Crystal; Symmetry; System; Theory; Remark; Result
α-cristobalite SiO₂(101) slab terminated by 4.9 single Si–OH groups per nm² of surface; -; etch step (*NH)SiF2(CH3) + HF(g) + H2O(g) → *NH2 + H2O(g) + SiF3(CH3)(g) (HF breaking the last Si-N back bond, with H2O as the proton's relay), periodic slab with a lateral area of 1.63 nm²; r2SCAN+rVV10; -; "vacuum-aligned HOMO level of the starting slab -7.23 eV; E_LUMO − E_vac of the slab before reaction -1.21 eV; E_HOMO of the reacted slab (E_vac = 0, any gas product removed) -6.70 eV; E_LUMO − E_vac of the slab (after the step, any gaseous product desorbed) -1.35 eV"
rutile TiO2; P42/mnm; vanadium (V, which isn't a vacancy) on Ti's site, charge 0, spin 1/2, about C2v symmetry, nucleus: O with 2 Ti at 1.89 Å and 1 V at 2.16 Å, 2.16 Å from the atom with the most spin; r2SCAN on HSE06 geometries; its structure isn't quite that of the measured centre; "e²qQ/h for ¹⁷O -1.69 MHz; site spin magnetisation (Voronoi-cell integration) -0.004 electrons"
Al₇BN₈; Cm; Ptᵢ defect, alloy with ordered site occupancies; DD-RSH-CAM; "a further charge may be stable; a lower state may be missing; this method missed its lab check"; q_max (stable charge states) 4 e
interstitial Li in amorphous Ti₄₇N₃₃O₂₀; -; initially placed in the largest voids and relaxed, averaged over sites; r²SCAN; "not checked against measurements; a learned potential made the glass"; incorporation energy with respect to bulk Li -0.68 eV
dititanium nitride; P4₂/mnm; I hopping between interstitial positions, at the highest saddle for 3D diffusion, I coordinated by 7 Ti and 3 N, host Ti/N displaced off lattice sites; r²SCAN; -; "QTAIM atomic charge q(I) -0.99 e; I Bader volume 23.5 Å^3"
bond scission in Mo(NH₂)(PF₃)₄* to give Mo(PF₃)₄* and NH₂* on a β-Mo₂N(001) slab terminated by Mo and N atoms; -; -; harmonic transition-state theory on optB88-vdW//rev-vdW-DF2; "the same calculation in rev-vdW-DF2 missed its lab check on barriers; only an estimate, as no saddle converged"; "decadic logarithm of the forward rate coefficient in s⁻¹ at 200 °C 3.2; decadic logarithm of the forward rate coefficient in s⁻¹ at 300 °C 5.0; decadic logarithm of the forward rate coefficient in s⁻¹ at 400 °C 6.3; log10 of the backward rate constant in site⁻¹ s⁻¹ at 300 °C and unit coverages 3.1"
amorphous In-Ga oxide (In:Ga = 1:1); -; "O atom (bonded to 2 In and 1 Ga; 3.53 Å from the defect) at interstitial H (charge -1; as H on metal; nearest metals In at 1.8 Å, In at 2.0 Å, Ga at 3.1 Å, Ga at 3.5 Å and Ga at 3.7 Å)"; r²SCAN; "not checked against measurements; a learned potential made the glass; usually not the lowest form at this charge; without the cell's charged background, about 0.2 eV higher per unit of positive charge; with the core hole its sign may differ"; "initial-state O 1s binding energy relative to the average for oxygen in the defect-free film 0.34 eV; initial-state O 1s core-level binding energy shift relative to the same atom in the defect-free structure 0.08 eV"
the second intermediate in the aqueous cleavage of the Si-Ge bond of Si(GeH3)(OH)2-GeH3 (a cluster model of SiGe) by HF; -; "4 further explicit waters, etchant at 1 mol/L, associative path; at this point: with the bond broken and a new group on the center"; ωB97M-V/SMD//B3LYP-D4; -; "IAO-derived charge of the silicon center 1.59 e; leaving-germanium IAO charge -0.34 e; Si-F Wiberg bond order (new bond) 0.61"
reaction Zr(N(CH3)2)2* → Zr(N(CH3)2)* + N(CH3)2* on Al-terminated D023-ZrAl3(110); -; -; rev-vdW-DF2; "this method missed its lab check; a much lower path may exist; no saddle was found on the path"; barrier along the proposed path, relative to the adsorbed reactant 1.03 eV
gallium arsenide; -; v_{As}–O_{As} complex, N↑ − N↓ equivalent to 1 μB at q = +1 and 0 μB at q = 0, higher-lying local minimum at q = +1; HSE; one charge is never the lowest (negative U); "transition level ε(+/0) measured from the VBM 0.35 eV; transition level ε(+/0) measured down from the CBM 1.01 eV"
the aqueous cleavage of the Si-N bond of Si(OSiH3)2(NH2)-NHSiH3 (a cluster model of silicon oxynitride) by H2F3⁻; -; 3 further explicit waters, etchant at 1 mol/L, a second alternative to the lowest path found, associative path; r2SCAN-D4/SMD//B3LYP-D4; "this method missed its lab check; ωB97M-V's Si-N barriers are far below those from measured etch rates"; largest free energy barrier at 25 °C measured from the reactants or any preceding minimum 44.3 kJ/mol
unsupported (100) nanosheet comprising 6 cationic layers of orthorhombic Pca21-HfO₂; -; P ∥ c, bare 1×2 surface cell (51 Å²), 1 Ce_Hf in the middle of the film; LDA on r2SCAN+rVV10 geometries; not checked against measurements; "Ce incorporation energy per Ce (fluorite CeO₂ in, monoclinic HfO₂ out) 0.581 eV per Ce; magnitude of the change in the vacuum-level step ΔE_vac due to doping 0.09 eV"